[HSE06 on r2SCAN geometries] non-crystalline In-Zn oxide of metal composition In:Zn = 1:3, O atom (bonded to 4 Zn at 1.91 to 2.18 Å), pristine, quenched model 3 (remark: such values missed their lab check; a learned potential made the glass): quadrupole coupling C_Q of ¹⁷O = 2.81 MHz
[r2SCAN+rVV10] free-standing HfO2 slab (parent phase: tetragonal P42/nmc, orientation: (101), cation layers: 6), indexed on a 3.6 × 3.6 × 5.2 Å cell, bare, doped with 1 Ta for Hf and 1 N for O per 45 Å² cell, dopants in the outermost cation layer (remark: this method missed its lab check; the doped film is only metastable; the doped film is only metastable with the dopants in the middle): segregation energy from the film's middle (negative if favorable) = -0.319 eV per Ta
[collision theory for hard spheres 5 Å across] exchange reaction InF3(g) + AlCl3(g) → InClF2(g) + AlCl2F(g) (remark: not checked against measurements; no saddle was found, and the real rate may be far lower; the pair may be trapped as a complex): log10 of an upper bound on the rate constant in cm³ molecule⁻¹ s⁻¹ (100 °C, high-pressure limit) = -9.6, log10 of an upper bound on the rate constant in cm³ molecule⁻¹ s⁻¹ (200 °C, high-pressure limit) = -9.5, log10 of an upper bound on the rate constant in cm³ molecule⁻¹ s⁻¹ (300 °C, high-pressure limit) = -9.5, log10 of an upper bound on the rate constant in cm³ molecule⁻¹ s⁻¹ (400 °C, high-pressure limit) = -9.5
[r2SCAN+rVV10] Si(100)-(2×1) with one Cl on each dimer atom and adsorbed HfBr4, molecularly adsorbed at 0.85 per nm² (remark: at best metastable, as a reacted form is lower in r2SCAN+rVV10): deformation energy of the surface = 0.00 eV, deformation energy of the adsorbate = 0.00 eV, interaction energy of the deformed adsorbate and surface = -0.37 eV, nonlocal dispersion term of the adsorption energy = -0.28 eV, zero-point energy change on adsorption = 0.01 eV, highest harmonic wavenumber of the adsorbate = 276 cm-1
[rev-vdW-DF2//r2SCAN+rVV10] AlN(10-10), with one NH2 on each top Al and one H on each top N, after adsorbing 1.1 HCl per nm², removal of one surface atom as NH3(g), cell area 0.93 nm² (remark: not checked against measurements; an upper bound): removal energy (at the easiest site found, with any ligands taken from the surface) = 0.58 eV
[PBE0-D3(BJ)//ωB97X-D3(BJ)] gaseous IrI2, name: iridium diiodide (remark: not checked against measurements): vertical ionization energy = 8.85 eV, adiabatic electron affinity = 3.16 eV
[ωB97M(2)//PBE0-D3(BJ)] the gas-phase reaction Cr(CO)5(py) → Cr(CO)5 + pyridine, py: pyridine (remark: this method missed its lab check): bond dissociation enthalpy at 298 K = 157.3 kJ/mol
[r2SCAN on r2SCAN+rVV10 geometries] 2H-MoSe2 (P63/mmc) with As on 6.25% of the Se sites (2.0×10²¹ cm⁻³), bulk layered crystal, periodic array of neutral dopants, at the undoped r2SCAN+rVV10 lattice, no spin-orbit coupling (remark: the same calculation in HSE06 missed its lab check): calculated change in the band gap (undoped host with as many holes in jellium) = 0.016 eV